First-principles data

Q: What does PBE give for SnGe2N4 (P2_1/m) (remark: doubtful: it includes the strain energy of another functional's geometry)?
A: The formation energy is 0.12 eV/atom.